{"formula": "monoclinic GeO4Si", "sg": "#4", "xc": "DFT (PBE)", "remark": "doubtful", "directionally averaged hole effective mass (harmonic mean) [mₑ]": 2.801}